Relaxed structures from a DFT study of Mg on B's site next to interstitial H in BN (F-43m)

They can include metastable forms and reference structures, such as a clean host or a free molecule. Learned potentials proposed many of the starting structures, and made any amorphous part.

A periodic cell (B127HMgN128, charge +1, net moment 1 μB), relaxed in HSE06:
257
Lattice="-7.1926 7.1926 7.1926 7.1926 -7.1926 7.1926 7.1926 7.1926 -7.1926" pbc="T T T"
N 4.501 4.499 -4.499
N 8.089 4.483 -4.483
N 6.291 6.291 -4.49
N 4.492 8.092 -4.493
B 3.608 3.605 -3.605
B 7.19 3.589 -3.589
B 5.393 5.395 -3.592
B 8.986 5.389 -3.589
B 3.595 7.194 -3.593
B 7.188 7.191 -3.589
B 5.393 8.989 -3.593
B 3.595 10.783 -3.594
N 4.496 2.697 -2.698
N 8.09 2.695 -2.694
N 11.682 2.697 -2.695
N 2.732 4.534 -2.703
N 6.292 4.494 -2.695
N 9.886 4.497 -2.696
N 4.503 6.303 -2.696
N 8.089 6.294 -2.697
N 2.696 8.091 -2.697
N 4.497 9.887 -2.699
N 2.7 11.681 -2.7
B 7.193 1.797 -1.797
B 10.78 1.8 -1.8
B 5.396 3.597 -1.797
B 8.986 3.598 -1.797
B 3.611 5.411 -1.801
B 7.19 5.395 -1.796
B 1.797 7.194 -1.798
B 5.397 7.196 -1.797
B 3.597 8.988 -1.798
B 1.801 10.78 -1.801
N 4.503 0.898 -0.899
N 8.091 0.901 -0.9
N 11.678 0.9 -0.901
N 2.706 2.707 -0.901
N 6.294 2.696 -0.9
N 9.885 2.701 -0.897
N 4.5 4.499 -0.9
N 8.09 4.496 -0.899
N 2.698 6.297 -0.9
N 6.294 6.295 -0.9
N 4.495 8.092 -0.9
N 2.698 9.887 -0.9
N 0.9 11.68 -0.899
N 1.085 0.712 -0.713
H 1.657 0.141 -0.136
B 7.194 0.003 -0.003
B 5.402 1.801 0.002
B 8.986 1.798 0
B 12.535 1.796 0.032
B 0.002 3.648 0.032
B 3.609 3.608 0.002
B 7.192 3.594 -0.003
B 10.765 3.606 0.006
B 1.802 5.403 0
B 5.396 5.394 -0.003
B 8.983 5.4 -0.001
B -0.001 7.197 0
B 3.593 7.194 -0.003
B 1.795 8.988 -0.003
B 5.395 8.989 -0.001
B -0.003 10.78 0.002
B 3.604 10.778 -0.001
B 1.805 12.54 0.005
B 1.869 1.858 0.06
B -0.06 14.313 0.06
N 4.505 -0.904 0.903
N 8.091 -0.891 0.891
N 2.74 0.912 0.941
N 6.295 0.9 0.9
N 9.886 0.9 0.9
N 13.476 0.9 0.902
N 0.898 2.707 0.902
N 4.502 2.699 0.902
N 8.09 2.696 0.899
N 11.654 2.711 0.928
N -0.914 4.529 0.928
N 2.698 4.497 0.898
N 6.294 4.489 0.891
N 9.88 4.501 0.904
N 0.898 6.297 0.9
N 4.49 6.29 0.891
N 8.089 6.294 0.897
N -0.899 8.092 0.899
N 2.688 8.092 0.891
N 6.291 8.09 0.897
N 0.897 9.888 0.9
N 4.495 9.887 0.897
N -0.902 11.681 0.902
N 2.701 11.678 0.903
N 0.885 13.442 0.941
B 7.196 -1.786 1.785
B 1.804 -0.006 1.842
B 5.403 0.002 1.804
B 8.988 0.002 1.796
B 12.572 -0.009 1.81
B -0.002 1.799 1.807
B 3.626 1.806 1.827
B 7.193 1.798 1.8
B 10.769 1.79 1.813
B -1.808 3.605 1.815
B 1.807 3.611 1.81
B 5.399 3.596 1.798
B 8.984 3.594 1.8
B 0.007 5.414 1.813
B 3.596 5.396 1.797
B 7.189 5.383 1.784
B -1.796 7.198 1.8
B 1.796 7.195 1.796
B 5.385 7.186 1.785
B -0.001 8.99 1.8
B 3.584 8.987 1.785
B -1.799 10.784 1.798
B 1.796 10.779 1.804
B -0.008 12.556 1.827
N 4.495 -2.698 2.698
N 8.096 -2.664 2.666
N 2.7 -0.903 2.706
N 6.295 -0.897 2.697
N 9.893 -0.891 2.693
N 0.897 0.9 2.701
N 4.508 0.901 2.71
N 8.091 0.899 2.698
N -0.9 2.698 2.695
N 2.699 2.699 2.702
N 6.295 2.698 2.699
N 9.883 2.696 2.702
N -2.702 4.499 2.703
N 0.899 4.498 2.7
N 4.491 4.489 2.694
N 8.091 4.491 2.695
N -0.899 6.3 2.702
N 2.688 6.29 2.693
N 6.286 6.263 2.666
N -2.694 8.092 2.695
N 0.898 8.092 2.698
N 4.462 8.087 2.666
N -0.9 9.887 2.699
N 2.694 9.888 2.697
B 5.394 -1.795 3.593
B 8.998 -1.784 3.587
B 3.601 0.004 3.603
B 7.193 0.001 3.597
B 1.799 1.802 3.603
B 5.401 1.8 3.604
B 8.986 1.794 3.6
B 0.001 3.597 3.599
B 3.595 3.597 3.601
B 7.193 3.594 3.596
B -1.793 5.395 3.598
B 1.796 5.395 3.599
B 5.385 5.382 3.587
B 8.993 5.383 3.586
B -3.586 7.19 3.586
B 0.003 7.197 3.6
B 3.582 7.185 3.587
B 7.16 7.17 3.562
B -1.796 8.99 3.596
B 1.796 8.99 3.597
B 5.369 8.961 3.567
B 3.592 10.789 3.593
N 8.228 -4.352 4.37
N 6.15 7.955 4.37
N 6.293 -2.692 4.498
N 4.493 -0.896 4.496
N 8.092 -0.897 4.494
N -0.898 0.901 4.495
N 2.696 0.901 4.496
N 6.295 0.9 4.499
N 0.897 2.696 4.495
N 4.496 2.698 4.497
N 8.091 2.696 4.496
N -0.897 4.493 4.494
N 2.687 4.487 4.496
N 6.293 4.494 4.495
N -2.691 6.29 4.493
N 0.899 6.294 4.496
N 4.457 6.258 4.49
N 8.09 6.286 4.487
N -0.898 8.092 4.496
N 2.694 8.091 4.494
B -5.331 7.128 5.331
Mg 7.213 -5.416 5.447
B 5.355 -3.558 5.386
B 9.024 -3.555 5.355
B 3.578 -1.78 5.388
B 7.19 -1.79 5.392
B 1.792 0.005 5.395
B 5.392 0.004 5.395
B 0 1.798 5.396
B 3.595 1.8 5.396
B 7.193 1.797 5.396
B -1.79 3.588 5.394
B 1.794 3.593 5.396
B 5.393 3.594 5.395
B -3.567 5.364 5.388
B 0.002 5.393 5.395
B 3.579 5.38 5.392
B 7.192 5.384 5.392
B -1.79 7.19 5.392
B 1.796 7.193 5.395
B 5.352 7.158 5.355
B -3.587 8.991 5.392
N 4.46 -2.663 6.306
N 8.09 -2.688 6.292
N 2.689 -0.891 6.294
N 6.289 -0.895 6.296
N 0.897 0.9 6.293
N 4.494 0.9 6.293
N 8.089 0.899 6.292
N -0.896 2.694 6.293
N 2.695 2.696 6.293
N 6.294 2.696 6.293
N -2.684 4.482 6.292
N 0.898 4.495 6.293
N 4.491 4.49 6.293
N -4.453 6.251 6.281
N -0.897 6.292 6.292
N 2.693 6.292 6.292
N 6.283 6.284 6.292
N 6.111 -4.313 6.471
B 5.384 -1.775 7.199
B -0.002 0.001 7.192
B 3.59 0.007 7.192
B 1.796 1.8 7.192
B 5.396 1.798 7.19
B 0.001 3.595 7.192
B 3.596 3.594 7.19
B -1.788 5.387 7.192
B 1.796 5.397 7.189
B 5.382 5.381 7.195
B -3.55 7.185 7.198
B 3.587 7.188 7.193
N 4.489 -0.89 8.096
N 2.696 0.901 8.09
N 0.9 2.699 8.089
N 4.501 2.696 8.084
N -0.897 4.495 8.09
N 2.7 4.5 8.084
N 4.493 6.293 8.091
B 3.592 -1.795 8.991
B 1.794 0.003 8.989
B -0.002 1.799 8.988
B 3.607 1.801 8.977
B -1.795 3.593 8.991
B 1.804 3.605 8.977
B -3.592 5.39 8.994
B 3.595 5.394 8.989
N 2.696 -0.899 9.889
N 0.894 0.903 9.888
N -0.897 2.694 9.889
N 2.727 2.704 9.859
B 1.82 1.83 10.755
B 0.029 3.621 10.759
N 2.704 0.9 11.68

A periodic cell (B127HMgN128), relaxed in HSE06:
257
Lattice="-7.1926 7.1926 7.1926 7.1926 -7.1926 7.1926 7.1926 7.1926 -7.1926" pbc="T T T"
N 8.079 6.25 -6.25
B 7.186 5.366 -5.366
N 4.503 4.501 -4.501
N 8.09 4.482 -4.482
N 6.292 6.291 -4.489
N 4.492 8.093 -4.492
B 3.607 3.607 -3.607
B 7.191 3.588 -3.588
B 10.792 3.591 -3.591
B 5.395 5.396 -3.593
B 8.99 5.386 -3.586
B 3.598 7.197 -3.596
B 7.19 7.19 -3.589
N 4.495 2.698 -2.698
N 8.09 2.694 -2.694
N 11.685 2.694 -2.694
N 2.733 4.534 -2.705
N 6.292 4.494 -2.695
N 9.887 4.495 -2.694
N 4.504 6.304 -2.697
N 8.09 6.293 -2.695
N 2.696 8.092 -2.697
N 2.699 11.682 -2.698
B 3.601 1.799 -1.8
B 7.194 1.797 -1.797
B 10.787 1.8 -1.8
B 5.395 3.596 -1.798
B 8.99 3.596 -1.796
B 3.608 5.41 -1.803
B 7.191 5.393 -1.796
B 5.397 7.196 -1.798
B 3.597 8.988 -1.799
B 1.8 10.782 -1.801
N 4.502 0.898 -0.898
N 8.091 0.901 -0.901
N 11.681 0.903 -0.903
N 2.704 2.706 -0.901
N 6.294 2.695 -0.901
N 9.885 2.7 -0.897
N 4.499 4.498 -0.901
N 8.09 4.495 -0.899
N 2.697 6.296 -0.902
N 6.293 6.294 -0.9
N 4.495 8.092 -0.9
N 2.698 9.888 -0.9
N 0.9 11.68 -0.898
N 1.086 0.711 -0.711
H 1.659 0.139 -0.139
B 3.641 -0.007 0.007
B 7.196 0.004 -0.004
B 10.787 0.005 -0.005
B 5.401 1.8 0.002
B 8.99 1.8 -0.001
B 3.604 3.606 0.001
B 7.192 3.593 -0.004
B 10.774 3.607 0.008
B 1.793 5.396 -0.005
B 5.394 5.393 -0.004
B 3.591 7.192 -0.005
B 7.19 7.193 0
B 1.794 8.987 -0.004
B 5.395 8.988 0
B -0.003 10.782 0.002
B 3.604 10.778 0
B 1.804 12.542 0.007
B 14.323 -0.061 0.061
B 1.859 1.86 0.061
N 4.506 -0.905 0.905
N 8.092 -0.889 0.889
N 11.688 -0.897 0.897
N 2.74 0.911 0.942
N 6.295 0.9 0.9
N 9.887 0.902 0.899
N 13.477 0.901 0.907
N 0.897 2.706 0.907
N 4.501 2.698 0.902
N 8.09 2.697 0.899
N 11.649 2.704 0.936
N -0.907 4.534 0.936
N 2.695 4.495 0.897
N 6.294 4.486 0.889
N 9.879 4.502 0.905
N 0.896 6.296 0.899
N 4.488 6.288 0.889
N 8.088 6.294 0.896
N -0.899 8.092 0.899
N 2.687 8.091 0.889
N 6.29 8.09 0.895
N 0.898 9.888 0.9
N 4.495 9.887 0.897
N -0.901 11.682 0.902
N 2.702 11.677 0.905
B 3.603 -1.805 1.805
B 7.199 -1.786 1.786
B 10.79 -1.794 1.794
B 1.804 -0.007 1.843
B 5.405 0 1.806
B 8.991 0.005 1.793
B 12.577 -0.001 1.806
B -0.002 1.799 1.804
B 3.625 1.804 1.827
B 7.195 1.799 1.799
B 10.772 1.803 1.811
B -1.81 3.607 1.809
B 1.799 3.606 1.806
B 5.397 3.595 1.796
B 8.986 3.596 1.8
B -0.006 5.41 1.811
B 3.592 5.393 1.794
B 7.187 5.382 1.782
B -1.798 7.197 1.8
B 1.793 7.192 1.793
B 5.383 7.184 1.784
B -0.001 8.988 1.799
B 3.583 8.984 1.786
B 1.798 10.778 1.806
N 4.498 -2.7 2.7
N 8.098 -2.663 2.663
N 2.702 -0.905 2.708
N 6.296 -0.897 2.697
N 9.895 -0.889 2.691
N 0.9 0.898 2.705
N 4.508 0.9 2.711
N 8.091 0.9 2.697
N -0.9 2.698 2.698
N 2.699 2.698 2.703
N 6.295 2.698 2.699
N 9.879 2.697 2.706
N -2.703 4.501 2.705
N 0.897 4.498 2.701
N 4.49 4.487 2.692
N 8.089 4.491 2.695
N -0.899 6.304 2.706
N 2.687 6.288 2.691
N 6.286 6.257 2.659
N -2.694 8.093 2.695
N 0.897 8.092 2.697
N 4.46 8.085 2.663
N -0.9 9.888 2.699
N 2.695 9.887 2.697
B 7.225 -3.572 3.572
B 5.399 -1.802 3.602
B 8.999 -1.784 3.585
B 3.604 0 3.607
B 7.195 0 3.597
B -1.799 1.798 3.597
B 1.8 1.8 3.604
B 5.402 1.799 3.604
B 8.987 1.798 3.599
B 0 3.596 3.597
B 3.594 3.595 3.6
B 7.192 3.596 3.596
B 10.787 3.593 3.597
B -1.795 5.396 3.597
B 1.794 5.393 3.597
B 5.383 5.384 3.585
B 8.991 5.386 3.586
B 0 7.196 3.599
B 3.581 7.184 3.585
B 7.151 7.168 3.557
B -1.798 8.99 3.596
B 1.797 8.988 3.597
B 5.37 8.958 3.572
N 8.239 -4.357 4.357
N 6.154 7.944 4.357
N 6.297 -2.695 4.499
N 4.495 -0.897 4.498
N 8.093 -0.895 4.492
N -0.898 0.9 4.496
N 2.698 0.9 4.497
N 6.296 0.9 4.499
N -2.696 2.695 4.495
N 0.897 2.695 4.496
N 4.497 2.698 4.497
N 8.09 2.696 4.497
N -0.897 4.494 4.495
N 2.687 4.486 4.496
N 6.292 4.495 4.495
N -2.692 6.291 4.494
N 0.898 6.294 4.496
N 4.456 6.257 4.488
N 8.09 6.286 4.486
N -0.899 8.093 4.497
N 2.693 8.09 4.492
Mg 7.22 -5.422 5.422
B 5.37 -3.572 5.427
B 9.015 -3.557 5.353
B 3.583 -1.786 5.401
B 7.19 -1.797 5.393
B 1.794 0.004 5.398
B 5.395 0 5.397
B 8.989 0 5.393
B 0 1.797 5.396
B 3.597 1.799 5.397
B 7.193 1.797 5.395
B -1.79 3.588 5.394
B 1.794 3.593 5.395
B 5.394 3.596 5.395
B -3.568 5.366 5.388
B 0.002 5.393 5.393
B 3.58 5.382 5.389
B 7.191 5.389 5.393
B -1.791 7.19 5.392
B 1.798 7.193 5.393
B 5.354 7.168 5.353
N 4.46 -2.663 6.3
N 8.087 -2.691 6.29
N 2.687 -0.889 6.294
N 6.29 -0.895 6.296
N 0.897 0.901 6.293
N 4.495 0.9 6.293
N 8.089 0.899 6.292
N -0.896 2.694 6.293
N 2.696 2.697 6.293
N 6.295 2.696 6.292
N -2.684 4.482 6.293
N 0.898 4.495 6.292
N 4.492 4.491 6.292
N -4.453 6.25 6.281
N -0.897 6.293 6.293
N 2.694 6.294 6.291
N 6.284 6.286 6.292
N 6.154 -4.357 6.441
B 5.354 -5.353 7.217
B 7.151 -3.557 7.217
B 1.793 -1.793 7.193
B 5.383 -1.784 7.201
B 3.591 0.005 7.193
B 7.19 0 7.192
B 1.797 1.8 7.193
B 5.397 1.798 7.189
B 0.002 3.596 7.192
B 3.598 3.596 7.188
B -1.788 5.386 7.193
B 1.799 5.399 7.187
B 5.384 5.386 7.194
N 4.488 -0.889 8.097
N 2.696 0.902 8.089
N 0.901 2.7 8.088
N 4.504 2.697 8.081
N -0.897 4.495 8.09
N 2.702 4.502 8.082
B 3.592 -1.794 8.992
B 1.793 0.005 8.989
B -0.002 1.8 8.99
B 3.608 1.803 8.975
B -1.793 3.591 8.994
B 1.806 3.607 8.976
B 5.395 3.593 8.989
N 2.695 -0.897 9.89
N 0.895 0.903 9.883
N -0.896 2.694 9.888
N 2.733 2.704 9.851
B 1.822 1.84 10.749
B 3.604 -0.001 10.779
N 2.704 0.901 11.679
B 1.859 -0.061 12.525

A periodic cell (B127HMgN128, charge -2), relaxed in HSE06:
257
Lattice="-7.1926 7.1926 7.1926 7.1926 -7.1926 7.1926 7.1926 7.1926 -7.1926" pbc="T T T"
N 6.299 6.3 -4.49
N 8.102 4.45 -4.45
N 4.45 8.102 -4.45
B 3.608 3.609 -3.604
B 7.201 3.582 -3.581
B 5.404 5.404 -3.602
B 9.005 5.376 -3.575
B 3.581 7.201 -3.581
B 5.376 9.005 -3.575
N 8.093 2.684 -2.684
N 6.302 4.498 -2.697
N 9.9 4.481 -2.679
N 4.498 6.302 -2.697
N 8.097 6.286 -2.686
N 2.683 8.094 -2.684
N 6.286 8.097 -2.686
N 4.481 9.9 -2.679
B 3.593 1.836 -1.798
B 7.192 1.795 -1.793
B 1.836 3.593 -1.798
B 5.398 3.605 -1.805
B 8.993 3.588 -1.789
B 3.605 5.399 -1.805
B 7.196 5.394 -1.798
B 1.794 7.192 -1.793
B 5.394 7.196 -1.798
B 3.587 8.994 -1.789
N 2.774 2.775 -0.966
N 4.502 0.905 -0.903
N 8.091 0.897 -0.895
N 6.296 2.698 -0.9
N 9.888 2.696 -0.894
N 0.905 4.502 -0.903
N 4.519 4.519 -0.905
N 8.092 4.493 -0.896
N 2.698 6.296 -0.9
N 6.299 6.299 -0.898
N 0.896 8.092 -0.895
N 4.493 8.092 -0.896
N 2.695 9.888 -0.894
B 3.605 0.005 0.004
B 7.191 0.001 0.002
B 5.387 1.799 -0.004
B 8.991 1.797 0.003
B 12.555 1.826 0.039
B 0.004 3.605 0.004
B 3.59 3.59 -0.038
B 7.19 3.595 -0.001
B 1.798 5.388 -0.004
B 5.398 5.399 -0.008
B 8.985 5.398 0.003
B 0 7.191 0.002
B 3.594 7.19 -0.001
B 1.797 8.991 0.003
B 5.398 8.986 0.003
B 1.826 12.556 0.039
B 1.557 1.557 0.202
N 8.092 -0.896 0.897
H 0.893 0.893 0.873
N 2.764 0.862 0.937
N 6.295 0.895 0.898
N 9.886 0.903 0.902
N 4.499 2.697 0.891
N 8.09 2.696 0.899
N 0.861 2.764 0.937
N 2.697 4.5 0.891
N 6.294 4.495 0.895
N 0.895 6.295 0.898
N 4.494 6.294 0.895
N -0.896 8.092 0.897
N 2.695 8.09 0.899
N 0.903 9.887 0.902
N 13.303 1.05 1.053
N 1.05 13.303 1.053
B 3.614 -1.814 1.814
B 7.197 -1.795 1.795
B 10.794 -1.791 1.791
B 1.834 -0.05 1.836
B 5.396 -0.005 1.801
B 8.993 0.003 1.797
B 12.553 0.041 1.826
B -0.051 1.835 1.836
B 3.604 1.79 1.789
B 7.189 1.792 1.793
B 10.775 1.812 1.811
B -1.814 3.614 1.814
B 1.789 3.604 1.789
B 5.386 3.588 1.784
B 8.983 3.601 1.8
B -0.006 5.396 1.801
B 3.587 5.387 1.784
B 7.187 5.392 1.795
B -1.795 7.197 1.795
B 1.791 7.189 1.793
B 5.392 7.188 1.795
B 0.003 8.993 1.797
B 3.6 8.983 1.8
B -1.792 10.795 1.791
B 1.811 10.775 1.811
B 0.041 12.553 1.826
N 8.095 -2.684 2.683
N 6.299 -0.902 2.7
N 9.888 -0.891 2.693
N 0.897 0.897 2.749
N 4.507 0.892 2.707
N 8.091 0.899 2.698
N 2.691 2.692 2.693
N 6.291 2.683 2.684
N 9.876 2.706 2.707
N 0.891 4.507 2.707
N 4.485 4.485 2.682
N 8.086 4.492 2.691
N -0.902 6.299 2.7
N 2.683 6.292 2.684
N 6.287 6.287 2.688
N 0.898 8.091 2.698
N 4.492 8.087 2.691
N -0.891 9.889 2.693
N 2.706 9.876 2.707
N 2.74 -0.926 2.753
N -0.927 2.74 2.753
B 3.606 -3.607 3.607
B 7.206 -3.583 3.584
B 5.405 -1.804 3.606
B 8.999 -1.791 3.589
B 0.002 0.003 3.606
B 3.613 -0.012 3.614
B 7.195 -0.002 3.599
B 1.792 1.792 3.603
B 5.394 1.788 3.593
B 8.984 1.8 3.603
B -3.607 3.607 3.607
B -0.012 3.613 3.614
B 3.585 3.585 3.584
B 7.183 3.579 3.578
B -1.805 5.405 3.606
B 1.788 5.394 3.593
B 5.379 5.379 3.576
B 8.981 5.399 3.597
B -3.584 7.206 3.584
B -0.003 7.195 3.599
B 3.579 7.183 3.578
B 7.19 7.19 3.594
B -1.791 8.999 3.589
B 1.8 8.984 3.603
B 5.399 8.982 3.597
N 6.3 -2.697 4.497
N 9.901 -2.671 4.472
N 4.51 -0.904 4.512
N 8.093 -0.897 4.495
N 2.702 0.894 4.505
N 6.296 0.896 4.498
N 0.893 2.703 4.505
N 4.487 2.684 4.488
N 8.087 2.694 4.495
N -0.904 4.511 4.512
N 2.683 4.487 4.488
N 6.282 4.451 4.45
N 9.882 4.501 4.501
N -2.697 6.3 4.497
N 0.896 6.297 4.498
N 4.451 6.283 4.45
N 8.085 6.287 4.478
N -0.897 8.094 4.495
N 2.694 8.087 4.495
N 6.287 8.085 4.478
N -2.672 9.901 4.472
N 4.501 9.883 4.501
B 5.406 -3.604 5.404
B 3.604 -1.804 5.404
B 7.202 -1.804 5.397
B 1.8 -0.004 5.396
B 5.402 -0.004 5.402
B -0.004 1.8 5.396
B 3.592 1.79 5.393
B 7.191 1.797 5.396
B -1.804 3.604 5.404
B 1.79 3.593 5.393
B 5.381 3.58 5.38
B 8.983 3.601 5.4
B -3.604 5.406 5.404
B -0.005 5.402 5.402
B 3.579 5.381 5.38
B 7.154 5.363 5.358
B -1.804 7.202 5.397
B 1.797 7.191 5.396
B 5.363 7.154 5.358
B 3.601 8.983 5.4
N 6.127 6.128 6.126
N 6.299 -4.491 6.299
N 4.496 -2.696 6.3
N 2.698 -0.9 6.298
N 6.297 -0.899 6.298
N 0.897 0.897 6.295
N 4.497 0.897 6.296
N -0.901 2.699 6.298
N 2.685 2.685 6.293
N 6.29 2.693 6.29
N -2.696 4.496 6.3
N 0.897 4.497 6.296
N 4.452 4.452 6.283
N 8.086 4.488 6.293
N -4.492 6.299 6.299
N -0.899 6.297 6.298
N 2.692 6.29 6.29
N 4.488 8.087 6.293
B 3.581 -3.581 7.201
B 5.393 -1.797 7.199
B 0 0 7.192
B 3.596 0.001 7.195
B 1.793 1.794 7.191
B 5.395 1.798 7.191
B -3.581 3.582 7.201
B 0 3.596 7.195
B 3.58 3.581 7.185
B 7.192 3.599 7.191
B -1.797 5.394 7.199
B 1.798 5.395 7.191
B 5.362 5.362 7.151
B 3.599 7.193 7.191
Mg 7.163 7.164 7.176
N 4.45 -4.451 8.102
N 2.684 -2.685 8.094
N 6.281 -2.684 8.099
N 0.896 -0.897 8.091
N 4.493 -0.895 8.093
N -0.897 0.896 8.091
N 2.697 0.9 8.09
N -2.685 2.684 8.094
N 0.899 2.697 8.09
N 4.495 2.695 8.087
N -4.451 4.451 8.102
N -0.895 4.493 8.093
N 2.695 4.496 8.087
N 6.295 4.489 8.085
N -2.685 6.281 8.099
N 4.488 6.295 8.085
B 3.588 -1.789 8.995
B 1.796 0.003 8.992
B 0.002 1.797 8.992
B 3.601 1.802 8.986
B -1.79 3.588 8.995
B 1.802 3.602 8.986
N 4.482 -2.681 9.901
N 2.695 -0.895 9.886
N 0.901 0.901 9.883
N 4.508 0.902 9.875
N -0.895 2.696 9.886
N 2.707 2.707 9.875
N -2.682 4.482 9.901
N 4.504 4.504 9.88
B 1.811 1.811 10.779
N 2.74 0.909 11.64
N 0.909 2.74 11.64
B 1.822 0.042 12.547
B 0.042 1.823 12.547
N 1.023 1.023 13.274
